Simulation summary

According to RPBE//rev-vdW-DF2, the cleavage reaction N₂H₄(a) → 2 NH₂(a) on the C₆H₆-covered Mo(321) facet (1.2 C₆H₆ per square nanometre) (1.67 nm² cell) (remark: any barrier to entering the layer is left out; no saddle was found on the path) has an energy of the highest point on the proposed path relative to the gas-phase reactant of -0.87 eV.
According to PBE0-D3(BJ)/SMD//B3LYP-D4, the aqueous cleavage of the Si-H bond of Si(SiH3)3-H (a cluster model of silicon) by HF2⁻ (6 further explicit waters, etchant at 1 mol/L, associative path) (remark: this method missed its lab check) has a Gibbs energy of activation at 25 °C taken as the largest increase from the reactants or any preceding minimum of 101.1 kJ/mol and a decadic logarithm of the Eyring–Polanyi rate per bond in s⁻¹ at 25 °C with etchant at 1 mol dm⁻³ of -4.9.
At the HSE06-D3(BJ)//r2SCAN+rVV10 with a ωB97M-V cluster correction level, the etch step (*Ge)2(*GeH)GeF + F(g) → (*Ge)2GeF2 + *GeH• (F• breaking the Ge-Ge dimer bond) on germanium (100)-(2×1) with a single hydrogen on each dimer atom (1.28 nm² cell) (remark: not checked against measurements) shows a reaction energy from the separated reactants to the product of -3.34 eV.
According to r²SCAN, (N₂)_i in low-density a-InGaZnO₄ (ρ = 5.53 g cm⁻³) (remark: a learned potential made the glass; not checked against measurements; a lower hop is often missed; one hop doesn't show how mobile it is) has a scatter (one standard deviation) among sites beside voids of the barrier for the easiest single jump of N₂ to another position in charge state 0 of 0.95 eV.
According to HSE06 ΔSCF on r2SCAN+rVV10 geometries, an F atom (bonded to Ta; one of 3 alike) of intact adsorbed TaF5 on a-HfO₂ (6.7 OH/nm²) (coverage 0.84 per nm²) (remark: not checked against measurements; one small patch, and a learned potential made the glass) has a F 1s CLS relative to gas-phase TaF₅ (F bonded to Ta, averaged over 5 atoms) of -3.41 eV.
According to HSE06, a V_O–NH complex near the m-HfO₂(001)/a-SiO₂ interface (2.0 Å into the amorphous SiO2 from interface 1) (remark: one site in one model; this method missed its lab check) has a trap level Et(+3/+1) above EV of monoclinic HfO₂ of 1.83 eV and a trap level Et(+1/0) above EV of monoclinic HfO₂ of 1.90 eV.
According to rev-vdW-DF2, CH₃C(CH)O on the (100) surface of iridium (remark: this method missed its lab check) has a ΔEf (vs. CH₄(g), H₂O(g), H₂(g)) of 1.82 eV.
At the ωB97M-V/SMD//B3LYP-D4 level, the fourth transition state in the aqueous cleavage of the Ge-N bond of GeF3-NHGe(OH)3 (a cluster model of the oxidised surface of a nitride of Ge) by acid hydrolysis with H3O⁺ (3 further explicit waters, etchant at 1 mol/L, associative path; at this point: Ge-O forms) shows a Wiberg index of the scissile Ge–N bond to the leaving group of 0.50, a central Ge atomic charge (IAO) of 1.86 e, a leaving N atom charge (IAO) of -0.89 e and a Ge-O Wiberg bond order (forming bond) of 0.05.
According to r2SCAN+rVV10//rev-vdW-DF2, the reaction Rh(C2H4)2(Cp)* → Rh(C2H4)(Cp)* + C2H4* on Rh(211) precovered with 7.9 NH per nm² (1.78 nm² cell) (remark: the same calculation in rev-vdW-DF2 missed its lab check on clean surfaces' barriers; the layer rearranges into a higher form than its reference, and a lower one may exist; the slab's lower magnetic state isn't used) has an activation energy from the adsorbed reactant of 0.61 eV.
At the RPBE//rev-vdW-DF2 level, the reaction Me-amd* → CH3CNCH3* + CH3N* on Al-terminated Ni2Al3(10-11) (Me-amd: N,N'-dimethylacetamidinate) (remark: not checked against measurements) shows a surface reaction energy ΔE, each adsorbate in its own cell of -0.17 eV.
According to HSE06 on r2SCAN+rVV10 geometries, the polar Pca2₁ phase of HfO₂ with 12.5 cat.% Eu and compensating vacancies on 3.12% of O sites (stress-free, one quasi-random Hf28Eu4O62 cell, uniform polarization reversal with oxygen crossing the cation planes, through Pbcm) (remark: not checked against measurements) has an activation barrier for ferroelectric switching of 201.0 meV per formula unit.
At the r²SCAN level, an O atom (bonded to 2 Ga and 1 Zn; 3.60 Å from the defect) at interstitial H (charge +1; as a hydroxyl; nearest metals Zn at 2.5 Å, Ga at 2.5 Å, Zn at 2.5 Å, Zn at 2.6 Å and Ga at 2.8 Å) in amorphous Ga-Zn oxide (Ga:Zn = 1:1) (remark: such values missed their lab check; a learned potential made the glass; includes a lasting rearrangement of the glass) shows an electric quadrupole coupling constant C_Q of the O-17 nucleus of -5.63 MHz and an electric-field-gradient (EFG) asymmetry η of 0.33.